Simulation summary

Formula & System & Method & Remark & Result \\
\hline
α-cristobalite SiO$_{2}$(101) surface with 4.9 single silanol groups per nm² & C atom (in C7H5O2Ru; bonded to H, 2 C and Ru; one of 5 alike) of the adsorbed product of the step O-H* + RuCpEt(CO)2 → O-Ru(C5H5)(CO)2* + C2H6, coverage 0.61 × 10¹⁴ cm⁻² & HSE06 ΔSCF on r2SCAN+rVV10 geometries & not checked against measurements; the product may have lower forms & core-level C 1s binding-energy shift (relative to C bonded to H, 2 C and Ru in gaseous RuCpEt(CO)2) 0.71 eV \\
4H-silicon carbide & copper interstitial defect (Cu$_{\mathrm{i}}$), 4H polytype, charge +1, atom: C with 4 Si at 1.85 to 1.99 Å and 1 Cu at 1.96 Å, 2.0 Å from the defect & HSE06 ΔSCF on r2SCAN geometries & such values missed their lab check & C 1s core-level shift relative to the same site in the perfect crystal 0.87 eV; C 1s BE shift referenced to the mean over C sites in the pristine host 0.89 eV \\
clean Ru(0001) surface & C atom (bonded to 2 O and C) of intact adsorbed acetic acid, coverage 0.99 × 10¹⁴ cm⁻² & r2SCAN ΔSCF on r2SCAN+rVV10 geometries & not checked against measurements & E$_{B}$(C 1s) + Φ(adsorbate-free surface) − E$_{B}$(C 1s, C bonded to 2 O and C in AcOH gas) -2.59 eV; ΔBE_initial(C 1s) vs C bonded to 2 O and C in gas-phase AcOH (adsorbate-free surface WF added) 1.62 eV; C 1s binding-energy shift due to final-state screening (relative to C with bonds to 2 O and C in AcOH vapour, after adding the adsorbate-free surface's work function) -4.21 eV \\
amorphous Si$_{3}$N$_{4}$ (NH$_{2}$: 4.3 nm⁻², NH: 4.3 nm⁻²) & C atom (in C4H8O; bonded to 2 H and 2 C; one of 2 alike) of reacted butanal (inserted into a surface Si-N bond), coverage 0.86 × 10¹⁴ cm⁻² & r2SCAN ΔSCF on r2SCAN+rVV10 geometries & not checked against measurements; one small patch, and a learned potential made the glass; the surface is metastable, as it has a lower form; other products may be lower & core-level C 1s binding-energy shift (relative to C bonded to 2 H and 2 C in gaseous butanal, 1.50 and 1.52 Å from its heavy neighbours) -2.07 eV; initial-state part of the C 1s shift (relative to C bonded to 2 H and 2 C in gaseous butanal, 1.50 and 1.52 Å from its heavy neighbours) -0.93 eV; final-state (screening) part of the C 1s shift (relative to C bonded to 2 H and 2 C in gaseous butanal, 1.50 and 1.52 Å from its heavy neighbours) -1.14 eV \\